{"formula": "Sn3Ge11", "sg": "R3m, #160", "case": "Al substitutional on Sn (AlSn) (site 2 of 3), substituted fraction x = 1/9", "xc": "r²SCAN", "density of states within about 0.4 eV of the Fermi level [states/eV per atom]": 0.098}
{"formula": "CdHg6SeTe2S4", "sg": "Cm, #8", "xc": "Stillinger-Weber (force field)", "volume [Å³ per atom]": 27.7}
{"formula": "MgZnTe2", "sg": "Pna2_1, #33", "case": "(010) face, slab thickness = 8.9 Å", "xc": "HSE06", "theoretical smallest direct gap [eV]": 3.237}
{"formula": "Ir3Zn", "sg": "P-6m2, #187", "case": "(11-20) face, slab thickness = 6.8 Å", "xc": "r²SCAN", "density of states within about 0.2 eV of the Fermi level [states/eV per atom]": 1.276}
{"formula": "Sr2Ca6Ir", "sg": "Fm-3m, #225", "case": "(111) face, slab thickness = 13.0 Å", "xc": "r2SCAN+SOC", "remark": "doubtful: it includes the strain energy of another functional's geometry", "surface energy [J/m²]": 0.39}
{"formula": "NbTi3Si3Ge", "sg": "Pm", "case": "neutral Nb vacancy, 32-atom cell, from the pure elements", "xc": "PET-OMat-S (machine-learned potential)", "remark": "doubtful: the cell, or its vacuum, may be too small for this result", "formation energy [eV]": 0.77}
{"formula": "Fe5Ni6Si", "sg": "C2/m", "case": "neutral Fe vacancy (next to 3 Fe, 8 Ni and 1 Si), 24-atom cell", "xc": "BEEF-vdW", "density of states within about 0.4 eV of the Fermi level [states/eV per atom]": 0.818, "spin polarisation near the Fermi level [%]": -42.44, "net spin moment of the cell [μB]": 28.43, "largest spin moment on one atom [μB]": 2.698}
{"formula": "MgZnGeO4", "sg": "Cm, #8", "xc": "SevenNet-0+D3(BJ) (machine-learned potential)", "formation energy [eV per atom]": -1.86}
{"formula": "L21 Rh2NiSn", "case": "Pt substitutional on Ni (PtNi), substituted fraction x = 1/8", "xc": "r²SCAN", "largest spin moment on one atom [μB]": 1.026}
{"formula": "La2RhAgBi4", "sg": "P-4m2, #115", "case": "neutral La antisite on the Ag site (LaAg), 32-site supercell", "xc": "r²SCAN", "density of states within about 0.4 eV of the Fermi level [states/eV per atom]": 0.576}
{"formula": "Sr2CuO2Cl", "sg": "R-3m, #166", "case": "S substitutional on Cl (SCl), substituted fraction x = 1/4", "xc": "MGGAC", "net spin moment of the cell [μB]": 1, "largest spin moment on one atom [μB]": 0.207}
{"formula": "HfSnSSe3", "sg": "Pm", "xc": "LDA", "density of states within about 0.2 eV of the Fermi level [states/eV per atom]": 0.249}
{"formula": "In3Ga5Se4S4", "sg": "Pm, #6", "xc": "r2SCAN+D3(BJ)", "volume [Å³ per atom]": 25.0}
{"formula": "orthorhombic Ti3Sn", "xc": "HSE06", "density of states within about 0.4 eV of the Fermi level [states/eV per atom]": 0.703}
{"formula": "Sc6Sb3AsSe2", "sg": "C2/m, #12", "case": "neutral Sb antisite on the Se site (SbSe), 36-site supercell", "xc": "LDA", "density of states within about 0.4 eV of the Fermi level [states/eV per atom]": 0.368}
{"formula": "Ca4PdO6", "sg": "R-3c, #167", "case": "La substitutional on Ca (LaCa) (6-fold site), substituted fraction x = 1/16", "xc": "PBEsol", "net spin moment of the cell [μB]": 1, "largest spin moment on one atom [μB]": 0.211}